hexagonal La₂O₃ with a bare (0001) surface, F atom (bonded to 3 La of the surface; F-surface La 2.38 to 2.65 Å) of reacted hexafluorobutadiene (split into 3 × F (on La) and C4F3 (on La and O)), coverage = 0.83/nm2 by HSE06 ΔSCF on r²SCAN+rVV10 geometries (remark: its lab check passed, but had no case like this; other products may be lower; a little less sure, as it converged slowly) => core-level F 1s binding energy (from the vacuum level of the adsorbate-free surface, calibrated to one measured line) 688.86 eV
bare m-HfO₂(001) surface, F atom (bonded to B) of intact adsorbed BF3, coverage = 0.95/nm2 by HSE06 ΔSCF on r²SCAN+rVV10 geometries (remark: its lab check passed, but had no case like this; the surface is metastable, as it has a lower form; partly dissociated, with a bond stretched by over 18%; at best metastable, as a reacted form is lower; a bond of the surface opens) => core-level F 1s binding energy (from the vacuum level of the adsorbate-free surface, calibrated to one measured line) 692.02 eV